Task: estimate the LDA result for polar orthorhombic (Pca21) ZrO2 with Ca on 3.12% of the cation sites and compensating vacancies on 1.56% of the O sites ((001) film at -2% biaxial strain, one quasi-random Zr31CaO63 cell) (remark: not checked against measurements).
Answer: computed electronic band gap (counting any defect levels) 3.50 eV

Q: What does rev-vdW-DF2//r2SCAN+rVV10 give for initially bare Ru(10-10), after adsorbing 1.1 O per nm² (0.92 nm² cell) (remark: its electronic state is in doubt; r2SCAN+rVV10 missed its lab check on level shifts; r2SCAN+rVV10's magnetism here may be an artefact)?
A: The surface work function is 5.15 eV and the shift in work function (ΔΦ) caused by the surface modification is 0.14 eV.

Task: estimate the HISS result for O vacancy with added F near the amorphous HfO2/amorphous InGa3Zn2O8 interface (1.0 Å into the amorphous HfO2 from interface 1) (remark: one site in one model; shallow levels aren't counted; includes a wider rearrangement of the stack).
Answer: charge state stable throughout the band gap of amorphous InGa3Zn2O8 1 e

Q: What does PBEsol on HSE06 geometries give for the model's 38 O atoms bonded to three Hf in the orthorhombic HfO2 in a stack of orthorhombic HfO2(100)/amorphous SiO2 stack (remark: atoms' shifts narrowly missed their lab check; one small model of the interface)?
A: The mean initial-state O 1s binding-energy shift (relative to the mean line inside the orthorhombic HfO2) is -0.16 eV, the lowest initial-state O 1s binding-energy shift (relative to the mean line inside the orthorhombic HfO2) is -0.47 eV and the highest initial-state O 1s binding-energy shift (relative to the mean line inside the orthorhombic HfO2) is 0.17 eV.

Task: estimate the HSE06 ΔSCF result for a Si atom (bonded to 2 O at 1.63 to 1.64 Å and 2 N at 1.71 to 1.75 Å; 3.9 Å from the defect's centre; 1.9 Å into the amorphous Si4O5N2 from the interface) at interstitial H (charge -1; 1.9 Å into the Si from the interface) in a stack of Si4O5N2 on Si(001) (remark: atoms' shifts narrowly missed their lab check; one small model of the interface; the frozen core made Si's shifts 12% too large in test molecules).
Answer: ΔEB(Si 2p) relative to the same atom in the defect-free system -0.79 eV

Q: What does transition-state theory on rev-vdW-DF2//r2SCAN+rVV10 give for the reaction O-H* + Ru(tmm)(CO)3 → O-Ru(CO)3(tmm·H)* (Ru(tmm)(CO)3 = tricarbonyl(trimethylenemethane)ruthenium) at a full inhibitor layer of bis(dimethylamino)dimethylsilane (bound by SiMe2(NMe2)2 + H* → SiC4H12N* + C2H7N; 2.0 per nm²), less one molecule per cell, on amorphous TiO2 with 4.1×10¹⁴ OH/cm² (1.46 nm² cell, gas at 10 Pa) (remark: not checked against measurements; one patch of a glass that a learned potential made; with estimated vibrations)?
A: The Arrhenius activation energy at 250 °C, relative to the adsorbed state is 1.04 eV, the log10 of the forward rate constant from the adsorbed state (s⁻¹) at 250 °C is 2.8, the lg(k_rev/s⁻¹), T = 250 °C is 3.3 and the log10 of forward reaction events per site per second at 250 °C, disregarding the reverse reaction is -5.8.

Task: estimate the RPBE result for a single Ta adatom on bare θ-TaN(0001), ending in Ta (unreacted with the surface) (remark: the same calculation in r2SCAN+rVV10 missed its lab check).
Answer: energy gain on adsorption of an isolated atom, E(slab) + E(free atom) − E(adatom/slab) 6.18 eV

Q: What does optB88-vdW//rev-vdW-DF2 give for CH3CH2CH3* -> CH3CH2CH2* + H* on RhSi(011) with the MnP structure, Si-terminated, in the b < a < c setting (remark: not checked against measurements)?
A: The ΔrE for separately adsorbed species is -0.30 eV.

Task: estimate the r2SCAN+rVV10 result for O-deficient, Gd-doped monoclinic ZrO2 (P21/c), 6.25% of cation sites holding Gd and 1.56% of O sites empty for charge neutrality (stress-free, one quasi-random Zr30Gd2O63 cell).
Answer: β angle 99.1 ° and average volume per cation 35.63 Å^3

Q: What does HISS give for a Nb_Si center in 4H-SiC (on the quasi-cubic site of Si, net spin 0 μB at charge +1 and 1 μB at charge 0) (remark: such values missed their lab check)?
A: The vertical PL energy, conduction band electron captured by the defect at q = +1 is 1.02 eV, the E_abs for electron photoemission to the conduction band from q = 0 (vertical) is 1.80 eV, the vertical emission energy for recombination of a valence band hole with the defect in charge state 0 is 1.88 eV and the vertical photoionisation energy for hole release from charge state +1 is 2.67 eV.

Q: What does LAK with a full core hole on r2SCAN geometries give for an O atom (neighbours In at 2.06 Å (which has 5 O), In at 2.09 Å (5 O), In at 2.11 Å (5 O)) in a-In–Ga–Zn–O with cation ratio In:Ga:Zn = 4:1:1 (defect-free, quenched sample 1, 1 eV broadening, energy scale calibrated to ZnO's measured peak) (remark: such values missed their lab check; a learned potential made the glass)?
A: The oxygen K-edge XAS onset (0.25 Mb cross-section threshold) is 531.00 eV, the center of mass of the O K-edge XAS spectrum between 528 and 548 eV is 538.22 eV, the position of the 1st of 2 absorption peaks at the O K edge is 532.9 eV and the hν at the 2nd of 2 O K-edge absorption maxima is 538.1 eV.

Q: What does scalar-relativistic Hartree-Fock give for an isolated pair of neutral Co and Cd atoms (lowest electronic state found, head-on collision, by centre-of-mass energy) (remark: not checked against measurements)?
A: The internuclear separation at closest approach for E = 3 eV is 2.118 Å, the internuclear separation at closest approach for E = 10 eV is 1.716 Å, the internuclear separation at closest approach for E = 30 eV is 1.410 Å, the internuclear separation at closest approach for E = 100 eV is 1.100 Å, the internuclear separation at closest approach for E = 300 eV is 0.840 Å and the internuclear separation at closest approach for E = 1000 eV is 0.611 Å.